DFT results

Ag2MgGeS4 (#82), at 300 K | r2SCAN | median mean free path of heat carriers: 6.9 nm | median v_g (heat carriers): 1.5 km s⁻¹ | median relaxation time of heat-carrying phonons: 4.7 ps
HfSnO4 (Cmmm), at 600 K | r2SCAN | median mean free path of heat carriers: 31 nm | median v_g (heat carriers): 3.4 km s⁻¹ | median relaxation time of heat-carrying phonons: 8.0 ps
Ba6Te3Se2S (#12), at 300 K | r2SCAN+rVV10 | median mean free path of heat carriers: 33 nm | median v_g (heat carriers): 1.6 km s⁻¹ | median relaxation time of heat-carrying phonons: 19 ps
Nb3S4 (P63/m), at 600 K | r2SCAN | median mean free path of heat carriers: 19 nm | median v_g (heat carriers): 2.8 km s⁻¹ | median relaxation time of heat-carrying phonons: 6.5 ps
AgSi2BO6 (#15), at 300 K | r2SCAN | median mean free path of heat carriers: 3.7 nm | median v_g (heat carriers): 3.3 km s⁻¹ | median relaxation time of heat-carrying phonons: 1.1 ps
usovite-type Ba2CaCuCr2F14, at 300 K | r2SCAN+U | median mean free path of heat carriers: 13 nm | median v_g (heat carriers): 2.1 km s⁻¹ | median relaxation time of heat-carrying phonons: 5.6 ps
Sr2TaN3 (#15), at 300 K | r2SCAN | median mean free path of heat carriers: 18 nm | median v_g (heat carriers): 2.2 km s⁻¹ | median relaxation time of heat-carrying phonons: 7.3 ps
Mn3Al10 (P63/mmc), at 600 K | r2SCAN | median mean free path of heat carriers: 13 nm | median v_g (heat carriers): 4.0 km s⁻¹ | median relaxation time of heat-carrying phonons: 3.0 ps